Q: What does optB88-vdW give for Ga2Co4TaMg [P4/mmm, No. 123]?
A: The density of states within about 0.2 eV of the Fermi level is 0.642 states/eV per atom, the spin polarisation near the Fermi level is 44.01 % and the largest spin moment on one atom is 0.292 μB.

Q: What does HSE06 hybrid DFT give for BiPd2Te3 [P-3m1, No. 164]?
A: The energy of formation is -0.40 eV/atom.

Task: estimate the DFT (PBEsol) result for Al4InP4N [Imm2, No. 44] (remark: doubtful).
Answer: hole mass (harmonic mean over directions) 0.382 m_e

Q: What does r2SCAN+rVV10 give for MgAl2SiO6 [R-3]?
A: The volume is 8.8 Å³/atom.

Q: What does SevenNet-l3i5 (machine-learned potential) give for Mn4N3 [I4/mmm, No. 139]?
A: The volume is 9.6 Å³/atom.

Q: What does PBEsol+DMFT give for Al2VCr2N5 [R3m]?
A: The calculated band gap is 0.00 eV.

Task: estimate the r2SCAN meta-GGA result for ZrYBa2O6 [C2/m, No. 12].
Answer: lattice constant a 10.52 Å, lattice constant b 6.070 Å, lattice constant c 6.110 Å, density 5.751 g/cm³, mean distance to the nearest neighbour 2.238 Å and β of the conventional cell 125.4 °

Task: estimate the r2SCAN+rVV10 result for CrTl2FCl3 [Immm, No. 71].
Answer: largest spin moment on one atom 3.284 μB

Q: What does EAM (force field) give for Al6CoWTa [P2, No. 3]?
A: The lowest optical phonon at the zone centre (negative if imaginary) is -66.84 cm⁻¹.

Task: estimate the HSE06 hybrid DFT result for Pd3Ag2Pb [Cmmm].
Answer: calculated band gap 0.00 eV

Q: What does DFT (PBEsol) give for ordered In0.75Al0.25P0.5Sb0.5 [Amm2, No. 38]?
A: The energy relative to the Cmm2 order is 5.258 meV/atom.

Task: estimate the r2SCAN-L result for GaTa3C2 [P6_3/mmc, No. 194].
Answer: density of states within about 0.4 eV of the Fermi level 0.220 states/eV per atom